Computed values

Cu6CoO8 in Fm-3m, no. 225 by r²SCAN+U => magnetic polarization J 0.063 T, spin polarization ratio at the Fermi level 100 %
ZrP2S8 in P-4n2, no. 118 by r²SCAN+rVV10 shifted to the HSE06 gap => n_⊥c (λ = 589 nm) 2.50, index of refraction along c at a wavelength of 589 nm 2.37
TlI-type silver(I) chloride in Cmcm, no. 63 by r2SCAN => E_above_hull 30 meV per atom, E_coh per atom 2.70 eV/atom, density ρ 5.83 g/cc [experimental value: AgCl (Fm-3m): cohesive energy = 533.3 kJ/mol (enthalpy of atomisation at 298 K); AgCl (cerargyrite, Fm-3m): density = 5.56 g/cm³ (given as specific gravity)]
CuAg8 in P-31m, no. 162 by r2SCAN => g(E_F) 0.26 per eV per atom
Mn5Ga3 in Cmmm, no. 65 by r2SCAN (remark: metallic, and in good metals electrons carry most of the heat) => bulk modulus divided by modulus of rigidity 1.42, P-wave velocity V_P 4.61 km s⁻¹, sound velocity v_T (shear mode) 2.78 km s⁻¹, Debye-averaged speed of sound 3.07 km s⁻¹, T_D 378 K, κ_min 0.97 W/(m·K)
C18H16BrNO4 in P21, no. 4 by r²SCAN+rVV10 => minimum H–O interatomic distance 0.98 Å, minimum C–H interatomic distance 1.08 Å, minimum C–O interatomic distance 1.21 Å, minimum C–N interatomic distance 1.36 Å, minimum C–C interatomic distance 1.38 Å, minimum C–Br interatomic distance 1.90 Å
NaMn2Te4 in R-3m, no. 166 by r²SCAN+rVV10 => magnetization M 1.01 Bohr magnetons per atom
TiIrCuGa in F-43m, no. 216 by r2SCAN => atomic volume 14.0 A^3/atom